Calculated properties

| Crystal | Case | Method | Remark | Result |
|---|---|---|---|---|
| Σ11 (77-1)/(-5-57) ATGB (tilt axis [1-10]) in fcc-Ir | - | DFT (r2SCAN) | not checked against measurements | W_sep 4.29 J/m² |
| bcc W(001)/O/bcc W(001) junction with 8.3 O atoms per nm² | stacking from bottom to top, close-packed rows parallel | DFT (r2SCAN) | this method missed its lab check; an idealized interface; the parted faces rebuild; it has moments that may be an artifact; a lower structure may exist | W_sep at the weakest cut 4.22 J/m² |
| Σ41 (540)[001] symmetric tilt grain boundary in fcc Al | - | RPBE | not checked against measurements | W_sep 1.51 J/m² |
| Σ11 (7 7 10)/(1 1 14)[1-10] asymmetric tilt grain boundary in bcc Mo | - | DFT-PBEsol | not checked against measurements | W_sep 4.84 J/m² |